{"formula": "TaTiNb4Si4", "sg": "P4/m", "case": "+1% biaxial strain in the (001) plane", "xc": "DFT (r2SCAN)", "strain normal to the (001) plane [%]": -0.791}
{"formula": "In4SbPBi2", "sg": "I-4", "case": "+3% biaxial strain in the (001) plane", "xc": "DFT (r2SCAN)", "strain normal to the (001) plane [%]": -3.394}
{"formula": "Ti2Pt2GeSi", "sg": "P-4m2", "case": "-2.4% biaxial strain in the (001) plane", "xc": "DFT (r2SCAN)", "strain normal to the (001) plane [%]": 2.992}
{"formula": "SrCu2SiS4", "sg": "I-42m", "case": "+3.6% biaxial strain in the (001) plane", "xc": "DFT (r2SCAN)", "strain normal to the (001) plane [%]": -5.561}
{"formula": "MgZr3", "sg": "I4/mmm", "case": "-0.75% biaxial strain in the (001) plane", "xc": "DFT (r2SCAN)", "strain normal to the (001) plane [%]": 0.626}
{"formula": "LaCuAl2Ga", "sg": "I4mm", "case": "+3% biaxial strain in the (001) plane", "xc": "DFT (r2SCAN)", "strain normal to the (001) plane [%]": -2.696}
{"formula": "TiGeO4", "sg": "I-4m2", "case": "-1% biaxial strain in the (001) plane", "xc": "DFT (r2SCAN)", "strain normal to the (001) plane [%]": 1.164}
{"formula": "CaMgZn2Al", "sg": "I-4m2", "case": "-1.5% biaxial strain in the (001) plane", "xc": "DFT (r2SCAN)", "strain normal to the (001) plane [%]": 1.316}
{"formula": "Y3Rh2Ag", "sg": "P4/mmm", "case": "-0.75% biaxial strain in the (001) plane", "xc": "DFT (PBEsol)", "strain normal to the (001) plane [%]": 0.840}
{"formula": "scheelite scandium orthovanadate", "case": "+1.5% biaxial strain in the (001) plane", "xc": "DFT (r2SCAN)", "strain normal to the (001) plane [%]": -1.361}
{"formula": "Cu2InGaTe4", "sg": "I-42m", "case": "+0.5% biaxial strain in the (001) plane", "xc": "DFT (r2SCAN)", "strain normal to the (001) plane [%]": -0.572}
{"formula": "Zr2N", "sg": "I41/amd", "case": "+3% biaxial strain in the (001) plane", "xc": "DFT (r2SCAN)", "strain normal to the (001) plane [%]": -2.298}
{"formula": "tetragonal strontium molybdate(VI)", "case": "-0.75% biaxial strain in the (001) plane", "xc": "DFT (r2SCAN)", "strain normal to the (001) plane [%]": 0.654}
{"formula": "HfZr2TiO8", "sg": "I-42m", "case": "+1% biaxial strain in the (001) plane", "xc": "hybrid DFT (HSE06)", "strain normal to the (001) plane [%]": -0.583}
{"formula": "YInAl2N4", "sg": "I-4", "case": "+4.5% biaxial strain in the (001) plane", "xc": "DFT (r2SCAN)", "strain normal to the (001) plane [%]": -8.777}
{"formula": "Al3P2As", "sg": "I-4m2", "case": "+1% biaxial strain in the (001) plane", "xc": "DFT (r2SCAN)", "strain normal to the (001) plane [%]": -0.981}
{"formula": "Ga3AlP4", "sg": "P-4m2", "case": "+0.75% biaxial strain in the (001) plane", "xc": "DFT (r2SCAN)", "strain normal to the (001) plane [%]": -0.666}
{"formula": "Cs2SeI4", "sg": "I4/mmm", "case": "-1.5% biaxial strain in the (001) plane", "xc": "DFT (r2SCAN)", "strain normal to the (001) plane [%]": 1.224}
{"formula": "Ni2AuGa", "sg": "P4/mmm", "case": "-1.2% biaxial strain in the (001) plane", "xc": "DFT (r2SCAN)", "strain normal to the (001) plane [%]": 1.563}
{"formula": "CuIn2AsSe2", "sg": "I-4m2", "case": "+3% biaxial strain in the (001) plane", "xc": "DFT (r2SCAN)", "strain normal to the (001) plane [%]": -3.908}
{"formula": "NaAg4Br5", "sg": "I4/mmm", "case": "+1.6% biaxial strain in the (001) plane", "xc": "hybrid DFT (HSE06)", "strain normal to the (001) plane [%]": -1.536}
{"formula": "Sc6CoNi3Zn2", "sg": "I4mm", "case": "+0.8% biaxial strain in the (001) plane", "xc": "DFT (r2SCAN)", "strain normal to the (001) plane [%]": -0.658}
{"formula": "hafnon (hafnium(IV) silicate)", "case": "+2% biaxial strain in the (001) plane", "xc": "DFT (r2SCAN)", "strain normal to the (001) plane [%]": -1.146}
{"formula": "TaPd", "sg": "P4/nmm", "case": "+3% biaxial strain in the (001) plane", "xc": "DFT (r2SCAN)", "strain normal to the (001) plane [%]": -3.036}